Compound	Space group	Case	Theory	Remark	Spin density integrated over the atom's Voronoi cell [electrons]
ferroelectric orthorhombic HfO2	-	Ti_Hf–Zr_Hf, charge -2, spin 1, about C1 symmetry, nucleus: Hf with 7 O at 2.06 to 2.23 Å, 3.38 Å from the atom with the most spin	PBEsol on HSE06 geometries	the electron may be partly the host's own	0.021
4H-SiC	P63mc, #186	B_Si–Sc_Si, 4H polytype, charge -1, spin 1/2, on the hexagonal site of Si and the quasi-cubic site of Si, about Cs symmetry, nucleus: Si with 4 C at 1.87 to 1.89 Å, 4.53 Å from the atom with the most spin, mean of 2 alike	PBEsol on HSE06 geometries	-	0.010